Simulation summary

Calculations on YCuS2 (I-42d) with DFT-r2SCAN yield a net moment of 0.00 μB per atom.